DFT results

1T-SiTe2 (01-13) surface by r²SCAN+D4 → surface energy 0.14 J/m2
Rh-Fe-In compound Rh2FeIn in Fm-3m, (331) slab by r²SCAN → surface energy 1.78 J/m2
Mg2ZnTe3 in Cmc21, (010) surface by r²SCAN → surface energy 0.32 J/m2
Ge4Se14Y5 (011) surface in P1 by r²SCAN+rVV10 (remark: may be polar) → surface energy 0.60 J/m2
strontium tin telluride (SrSnTe2) in Pm, (110) slab by r²SCAN → surface energy 0.25 J/m2
calcium selenide (CaSe) in P6_3/mmc, (10-12) slab by r²SCAN → surface energy 0.70 J/m2
thorium germanide (ThGe) in P6_3/mmc, (10-12) slab by r²SCAN (remark: perhaps lowered by a distortion) → surface energy 1.59 J/m2
Na4SnSe4 in P-421c, (110) surface by r²SCAN+rVV10 → surface energy 0.33 J/m2